Simulation summary

TPSS gives MnSSe (P2/m) a magnetization M of 0.94 μB per atom. PBEsol predicts that LiAlZr2O6 (P4/mmm) has a calculated Eg of 0.00 eV. PBE+D3(BJ) predicts that PrBiTe2Cl2 (P4mm) has a largest on-site spin moment of 1.942 μB. r²SCAN gives Hf2TiNbN4 (R3m) a near-Fermi-level density of states (DOS, window half-width ≈ 0.2 eV) of 0.366 states/eV per atom. MACE-MPA-0 (machine-learned potential) gives ordered Ge0.5Si0.5O2 (C222_1) a heat of formation of -2.39 eV per atom. r²SCAN predicts that IrCu (P-6m2) has a heat of formation of 0.13 eV per atom. PBE predicts that beta-titanium (pressurized to 6 GPa) has a near-Fermi-level density of states (DOS, window half-width ≈ 0.2 eV) of 2.129 states/eV per atom and a mean Fermi speed of 3.136 10⁵ m/s. In the lab, In (A6, I4/mmm) shows a density of 7.31 g/cm³ (298 K). PBEsol predicts that hcp indium metal (P6_3/mmc) has a theoretical density of 7.403 g cm⁻³, an average nearest-neighbor distance of 3.272 angstrom, a lattice parameter along the a axis of 3.359 angstrom, a c lattice constant of 5.270 angstrom and an In-site bond length averaged over the 12 nearest neighbours of 3.316 angstrom.